DFT results

* La4Ac2B2N7 in C2/m: r²SCAN+rVV10 net magnetization 0.00 μ_B/atom
* PbWO4 (lead tungsten oxide) in I41/amd: r²SCAN+rVV10 net magnetization 0.00 μ_B/atom
* Hg3V2O8 (mercury vanadium oxide) in P-1: r²SCAN+rVV10 net magnetization 0.00 μ_B/atom
* Na2Ti6O13 (sodium titanium oxide) in C2/m: r2SCAN net magnetization 0.00 μ_B/atom
* Ca2Mg(BO3)2 in C2/m: r2SCAN net magnetization 0.00 μ_B/atom
* TiNi2Cu in Pmmn: r2SCAN net magnetization 0.00 μ_B/atom
* LiCoSi2 (lithium cobalt silicide) in Cmcm: PBE net magnetization 0.00 μ_B/atom
* Y2C2HCl in C2/m: r²SCAN+rVV10 net magnetization 0.00 μ_B/atom
* La2Ga2I (lanthanum gallium iodide) in P63/mmc: r²SCAN+rVV10 net magnetization 0.00 μ_B/atom
* ThC2 in I4/mmm: PBEsol net magnetization 0.00 μ_B/atom
* AgBiO3 (silver bismuth oxide) in R-3: r²SCAN+rVV10 net magnetization 0.00 μ_B/atom
* CsNaCdSe2 (cesium sodium cadmium selenide) in I-4m2: r²SCAN+rVV10 net magnetization 0.00 μ_B/atom